MACE-MPA-0 (machine-learned potential) run on Sc8TeO3 (I4mm) (remark: without LO-TO splitting) finished: top zone-centre optical mode = 372 1/cm